First-principles data

compound  space group  system  theory  result
Na1 Sb2 Ta4  I4/mmm  -  r²SCAN+rVV10  formation energy from the elements -0.24 eV per atom
Mg1 O6 Pd1 U1  P312  -  r²SCAN  G-modulus 56 GPa; E-modulus 147 GPa
KAlTe2  C2/c  -  HSE  calculated smallest direct band-gap energy Eg,dir 2.85 eV; calculated E_gap with SO coupling 2.77 eV
AcNiC2  Amm2  -  r²SCAN  magnetic moment per atom 0.00 μB/atom
Bi3 F1 O4  I23  -  GGA-PBEsol  compression modulus 41 GPa
F16 O3 Te1 W4  P1  -  r²SCAN  density 4.67 g/cm3; energy relative to the most stable decomposition products 33 meV/atom; cohesion energy 4.96 eV per atom
Mg1 Te4 Zn3  I-42m  -  r²SCAN+rVV10  volume 29.5 A^3/atom
F3 Fe7 O9  R3  -  r²SCAN+U  volume 10.6 A^3/atom
W2Cr3Ga  P-3m1  (01-12) surface  r²SCAN  surface energy 2.74 J m⁻²
NiGe2 (nickel digermanide)  Fm-3m  (331) surface plane, no spin  r²SCAN  electron work function 4.65 eV
O11 Pb3 Sb3  Pn-3  -  r²SCAN  magnetic moment per atom 0.00 μB/atom
Zr4C3As  P63/mmc  -  r²SCAN  density 6.70 g/cm3; cohesion energy 7.14 eV per atom; D(EF) 0.23 per eV per atom